- α-cristobalite SiO2(101) with 4.9 single silanols per nm², band of the antisymmetric Mo-Cl stretch of Cl bonded to Mo (one mode per cell) at the reacting site after the step O-MoCl4* + AlEt3 → O-MoEtCl3* + AlEt2Cl (earlier: MoCl5 binds at O-H and loses Cl as HCl), 1.6 nm² cell: rev-vdW-DF2 (remark: such values missed their lab check in r2SCAN+rVV10; the product may have lower forms; less sure, as it couples to atoms that were held) harmonic frequency ω 369 1/cm
- clean Ru(0001) surface, band of the antisymmetric Ru-C stretch of CH bonded to two C and Ru (mixed with the skeletal bend at CH bonded to two C and Ru; 2 modes per cell) at the reacting site after the step RuCp2 → C10H9Ru* + H* (RuCp2 dissociates at a C-H bond of a ring), cell area 1.0 nm²: r²SCAN+rVV10 (remark: such values missed their lab check in r2SCAN+rVV10; the product may have lower forms) intensity-weighted mean harmonic frequency 408 1/cm, harmonic vibrational frequency upon H-to-D isotopic substitution 383 1/cm
- amorphous InGaZnO4 slab bearing 6.9 OH per square nanometer of surface, band of the bend of OH bonded to Al and In (the higher in wavenumber of 2 such; one mode per cell) at the reacting site after the step O-H* + AlMe3 → O-AlMe2* + CH4, cell area 1.2 nm²: rev-vdW-DF2 (remark: such values missed their lab check in r2SCAN+rVV10; one small patch, and a learned potential made the glass; the product may have lower forms) harmonic frequency ω 788 1/cm
- zircon (O4SiZr), (H_i + Al_Si) complex, charge 0, C1 symmetry, local vibrational mode: the highest of 4, mainly a stretch of O-H: PBEsol at r²SCAN's lattice (remark: rough, as the stretch pulls hard on its neighbours) harmonic frequency ω 3110 1/cm